ScRuCoP2 (I-4m2, #119), (100) face, 7.6 Å thick layer / r²SCAN+rVV10 / density of states within about 0.2 eV of the Fermi level: 0.585 states/eV per atom